2H-WSe₂:As (P63/mmc, [As] = 6.7×10²⁰ cm⁻³, 2.08% of Se sites), layered bulk crystal, periodic neutral dopants, pristine r2SCAN+rVV10 cell, no SOC | r²SCAN on r²SCAN+rVV10 geometries (remark: not checked against measurements) | energy of the conduction valley at 0.25 of the way from K to H relative to the band edge (undoped host): 0.255 eV | change on doping in the energy of the conduction valley at 0.25 of the way from K to H relative to the band edge: -0.005 eV | depth of the valence valley at K below the valence band edge (undoped host): 0.225 eV | change on doping in the depth of the valence valley at K below the valence band edge: -0.019 eV
Ta-substituted 2H-MoSe₂ (P63/mmc, 12.5% of the Mo sublattice, 2.0×10²¹ dopants/cm³), layered bulk crystal, periodic neutral dopants, pristine r2SCAN+rVV10 cell, no SOC | TASK on r²SCAN+rVV10 geometries (remark: not checked against measurements) | energy of the conduction valley at 0.25 of the way from K to H relative to the band edge (undoped host): 0.032 eV | change on doping in the energy of the conduction valley at 0.25 of the way from K to H relative to the band edge: 0.040 eV | depth of the valence valley at K below the valence band edge (undoped host): 0.330 eV | change on doping in the depth of the valence valley at K below the valence band edge: 0.055 eV
2H-WS2 (P63/mmc) with Ta on 4.17% of the W sites (7.7×10²⁰ cm⁻³), bulk layered crystal, periodic array of neutral dopants, at the undoped r2SCAN+rVV10 lattice, no spin-orbit coupling | HSE06 on r²SCAN+rVV10 geometries (remark: not checked against measurements) | energy of the conduction valley at 0.25 of the way from K to H relative to the band edge (undoped host): 0.122 eV | change on doping in the energy of the conduction valley at 0.25 of the way from K to H relative to the band edge: 0.021 eV
2H-WS₂:As (P63/mmc, [As] = 5.7×10²⁰ cm⁻³, 1.56% of S sites), layered bulk crystal, periodic neutral dopants, pristine r2SCAN+rVV10 cell, no SOC | TASK on r²SCAN+rVV10 geometries (remark: not checked against measurements) | energy of the conduction valley at 0.25 of the way from K to H relative to the band edge (undoped host): 0.022 eV | change on doping in the energy of the conduction valley at 0.25 of the way from K to H relative to the band edge: 0.018 eV
2H-WSe₂ (space group P63/mmc) with V replacing 2% of the W atoms (3.2×10²⁰ cm⁻³), layered bulk crystal, periodic neutral dopants, pristine r2SCAN+rVV10 cell, no SOC | LAK on r²SCAN+rVV10 geometries (remark: not checked against measurements) | energy of the conduction valley at 0.25 of the way from K to H relative to the band edge (undoped host): 0.260 eV | change on doping in the energy of the conduction valley at 0.25 of the way from K to H relative to the band edge: -0.008 eV | depth of the valence valley at K below the valence band edge (undoped host): 0.223 eV | change on doping in the depth of the valence valley at K below the valence band edge: -0.019 eV
2H-WSe₂:Re (P63/mmc, [Re] = 6.7×10²⁰ cm⁻³, 4.17% of W sites), bulk layered crystal, periodic array of neutral dopants, at the undoped r2SCAN+rVV10 lattice, site symmetry mm2, no spin-orbit coupling | r²SCAN on r²SCAN+rVV10 geometries (remark: not checked against measurements; another form is close in energy, and other methods may prefer it) | energy of the conduction valley at 0.25 of the way from K to H relative to the band edge (undoped host): 0.255 eV | change on doping in the energy of the conduction valley at 0.25 of the way from K to H relative to the band edge: 0.009 eV | depth of the valence valley at K below the valence band edge (undoped host): 0.225 eV | change on doping in the depth of the valence valley at K below the valence band edge: -0.013 eV
As-substituted 2H-WSe₂ (P63/mmc, 6.25% of the Se sublattice, 2.0×10²¹ dopants/cm³), layered bulk crystal, periodic neutral dopants, pristine r2SCAN+rVV10 cell, no SOC | TASK on r²SCAN+rVV10 geometries (remark: not checked against measurements) | energy of the conduction valley at 0.25 of the way from K to H relative to the band edge (undoped host): 0.096 eV | change on doping in the energy of the conduction valley at 0.25 of the way from K to H relative to the band edge: -0.001 eV | depth of the valence valley at K below the valence band edge (undoped host): 0.222 eV | change on doping in the depth of the valence valley at K below the valence band edge: 0.125 eV
2H-WS₂ (space group P63/mmc) with V replacing 4.17% of the W atoms (7.7×10²⁰ cm⁻³), layered bulk crystal, periodic neutral dopants, pristine r2SCAN+rVV10 cell, no SOC | TASK on r²SCAN+rVV10 geometries (remark: not checked against measurements) | energy of the conduction valley at 0.25 of the way from K to H relative to the band edge (undoped host): 0.022 eV | change on doping in the energy of the conduction valley at 0.25 of the way from K to H relative to the band edge: -0.024 eV
2H-WSe₂:As (P63/mmc, [As] = 5.0×10²⁰ cm⁻³, 1.56% of Se sites), layered bulk crystal, periodic neutral dopants, pristine r2SCAN+rVV10 cell, no SOC | LAK on r²SCAN+rVV10 geometries (remark: not checked against measurements) | energy of the conduction valley at 0.25 of the way from K to H relative to the band edge (undoped host): 0.263 eV | change on doping in the energy of the conduction valley at 0.25 of the way from K to H relative to the band edge: -0.001 eV | depth of the valence valley at K below the valence band edge (undoped host): 0.223 eV | change on doping in the depth of the valence valley at K below the valence band edge: -0.020 eV
2H-WSe₂:P (P63/mmc, [P] = 5.0×10²⁰ cm⁻³, 1.56% of Se sites), layered bulk crystal, periodic neutral dopants, pristine r2SCAN+rVV10 cell, no SOC | LAK on r²SCAN+rVV10 geometries (remark: not checked against measurements) | energy of the conduction valley at 0.25 of the way from K to H relative to the band edge (undoped host): 0.263 eV | change on doping in the energy of the conduction valley at 0.25 of the way from K to H relative to the band edge: -0.015 eV | depth of the valence valley at K below the valence band edge (undoped host): 0.223 eV | change on doping in the depth of the valence valley at K below the valence band edge: 0.030 eV
Ta-substituted 2H-WS₂ (P63/mmc, 12.5% of the W sublattice, 2.3×10²¹ dopants/cm³), layered bulk crystal, periodic neutral dopants, pristine r2SCAN+rVV10 cell, no SOC | HSE06 on r²SCAN+rVV10 geometries (remark: not checked against measurements) | energy of the conduction valley at 0.25 of the way from K to H relative to the band edge (undoped host): 0.125 eV
As-substituted 2H-MoSe₂ (P63/mmc, 6.25% of the Se sublattice, 2.0×10²¹ dopants/cm³), layered bulk crystal, periodic neutral dopants, pristine r2SCAN+rVV10 cell, no SOC | LAK on r²SCAN+rVV10 geometries (remark: not checked against measurements) | energy of the conduction valley at 0.25 of the way from K to H relative to the band edge (undoped host): 0.172 eV | change on doping in the energy of the conduction valley at 0.25 of the way from K to H relative to the band edge: 0.012 eV | depth of the valence valley at K below the valence band edge (undoped host): 0.315 eV | change on doping in the depth of the valence valley at K below the valence band edge: 0.181 eV
2H-WSe₂:Ta (P63/mmc, [Ta] = 6.7×10²⁰ cm⁻³, 4.17% of W sites), layered bulk crystal, periodic neutral dopants, pristine r2SCAN+rVV10 cell, no SOC | r²SCAN on r²SCAN+rVV10 geometries (remark: not checked against measurements) | energy of the conduction valley at 0.25 of the way from K to H relative to the band edge (undoped host): 0.255 eV | change on doping in the energy of the conduction valley at 0.25 of the way from K to H relative to the band edge: 0.019 eV | depth of the valence valley at K below the valence band edge (undoped host): 0.225 eV | change on doping in the depth of the valence valley at K below the valence band edge: -0.049 eV
2H-MoSe2 (P63/mmc) with Ta on 3.12% of the Mo sites (5.0×10²⁰ cm⁻³), bulk layered crystal, periodic array of neutral dopants, at the undoped r2SCAN+rVV10 lattice, no spin-orbit coupling | r²SCAN on r²SCAN+rVV10 geometries (remark: not checked against measurements) | energy of the conduction valley at 0.25 of the way from K to H relative to the band edge (undoped host): 0.179 eV | change on doping in the energy of the conduction valley at 0.25 of the way from K to H relative to the band edge: 0.001 eV | depth of the valence valley at K below the valence band edge (undoped host): 0.323 eV | change on doping in the depth of the valence valley at K below the valence band edge: -0.061 eV